{"formula": "Ca3La5", "sg": "P4/mmm", "case": "neutral La vacancy (site 1 of 3), 32-atom cell", "xc": "WC", "density of electronic states g(E) within roughly 0.4 eV on either side of the Fermi level [states/eV per atom]": 1.475}
{"formula": "marcasite-type CoSe2", "case": "Ni atom occupying a Co lattice site, substitution level 1/8", "xc": "PET-OMat-S (machine-learned potential)", "substitution energy [eV]": 0.2}
{"formula": "Hf2Rh", "sg": "Fd-3m", "case": "Ta substituting for Hf (6-fold site), 1 in 16", "xc": "HSE12s", "density of electronic states g(E) within roughly 0.4 eV on either side of the Fermi level [states/eV per atom]": 0.662}
{"formula": "BiAlO3", "sg": "Pcca", "case": "(001) face, 9.8 Å thick layer", "xc": "DFT (LDA)", "E_vac − E_VBM [eV]": 5.6}
{"formula": "In7AsSb6", "sg": "R3m", "case": "neutral In vacancy (site 7 of 7), 42-atom simulation cell", "xc": "DFT-PBEsol", "density of electronic states g(E) within roughly 0.4 eV on either side of the Fermi level [states/eV per atom]": 0.248}
{"formula": "TiSn3S7Se", "sg": "Pm", "xc": "HSE06+D3", "average layer spacing d_avg [Å]": 6.059}
{"formula": "Ba4In2O", "sg": "I41/amd", "case": "(001) face, 7.6 Å thick layer", "xc": "DFT-HSE06", "computed Eg [eV]": 0.0}
{"formula": "Ca4BiTe2Br", "sg": "I4/mmm", "case": "(100) face, 12.5 Å thick layer", "xc": "DFT-HSE06", "surface energy [J/m²]": 0.3}
{"formula": "Pb3S2Te", "sg": "P-1", "case": "Sb substituting for Te, 1 in 4", "xc": "DFT-r2SCAN", "remark": "doubtful", "substitution energy [eV]": 1.5}
{"formula": "RbSrCl3", "sg": "Pnma", "case": "(100) face, 7.9 Å thick layer", "xc": "DFT-PBEsol", "E_vac − E_VBM [eV]": 6.8}
{"formula": "BaLa2Co", "sg": "P-3m1", "case": "(11-20) face, 10.1 Å thick layer", "xc": "DFT (LDA)", "density of electronic states g(E) within roughly 0.2 eV on either side of the Fermi level [states/eV per atom]": 1.336}
{"formula": "TiMo2Al2", "sg": "P4/mbm", "case": "(100) surface, 10.1 Å film", "xc": "DFT-HSE06", "E_vac − EF [eV]": 4.1}
{"formula": "CaY2Al9", "sg": "R-3m", "case": "neutral Y-on-Al antisite (site 2 of 3), 48-atom simulation cell", "xc": "vdW-DF2", "density of electronic states g(E) within roughly 0.4 eV on either side of the Fermi level [states/eV per atom]": 0.477}
{"formula": "L10 AuCu", "sg": "P4/mmm", "case": "Sb atom occupying an Au lattice site, substitution level 1/16", "xc": "DFT-r2SCAN", "mean dopant–neighbour distance over the 12 closest atoms [Å]": 2.802, "change in cell volume per atom [%]": 1.195}
{"formula": "Ag2GaBO4", "sg": "I-4", "case": "(100) surface, 4.8 Å film", "xc": "DFT-r2SCAN", "computed Eg [eV]": 1.2}
{"formula": "Ir2Rh", "sg": "I4/mmm", "case": "(110) face, 9.5 Å thick layer", "xc": "MS0", "E_vac − EF [eV]": 5.5}